methylated amorphous SiO2 with 2.8 Si-CH3/nm² and 1.4 OH/nm² (model of SiOCH), reaction OH* + Hthd → thd* + H2O (Hthd = 2,2,6,6-tetramethyl-3,5-heptanedione (enol)), 1.45 nm² slab cell, gas phase at 10 Pa by transition-state theory on HSE06-D3(BJ)//r2SCAN+rVV10 (remark: r2SCAN+rVV10 missed its lab check on sticking probabilities; a higher saddle may lie on the way; one patch of a glass that a learned potential made; the slab may have a lower form) => log10 of the net rate per site in s⁻¹, ignoring competing reactions (150 °C) -14.7, log10 of the net rate per site in s⁻¹, ignoring competing reactions (250 °C) -12.5, log10 of the net rate per site in s⁻¹, ignoring competing reactions (350 °C) -11.0, log10 of the net rate per site in s⁻¹, ignoring competing reactions (450 °C) -9.8